We ran vdW-DF3-opt1 on arsenic substituting for germanium (site 3 of 3) in ZrCo6Ge6 (Immm) (on 1 of 12 sublattice sites) and found that its density of states within about 0.4 eV of the Fermi level is 0.689 states/eV per atom.
When CuHgF5 (C2/m) is calculated with PBEsol+DMFT, the largest lasting moment of a d shell in the paramagnet is 1.828 μB and the largest instantaneous moment of a d shell is 1.869 μB.